{"compound": "SrScSiH", "space_group": "P-6m2, hexagonal", "system": "temperature: 300", "method": "self-consistent phonons (a learned potential corrected by r²SCAN, on DFT's structure as the potential relaxed it when warm)", "lowest static frequency in the superlattice at 300 K by SCPH in a potential corrected to r2SCAN [cm⁻¹]": 51, "static frequency of the softest mode that doubles the cell at 300 K by SCPH in a potential corrected to r2SCAN [cm⁻¹]": 65, "static frequency of the lowest optical mode at Γ at 300 K by SCPH in a potential corrected to r2SCAN [cm⁻¹]": 133, "static frequency of the lowest optical mode at Γ, if it's polar, at 300 K by SCPH in a potential corrected to r2SCAN [cm⁻¹]": 133, "anharmonicity σ at 300 K by SCPH in a potential corrected to r2SCAN": 0.28, "volume at 300 K by SCPH in a potential corrected to r2SCAN [Å³ per atom]": 21.26}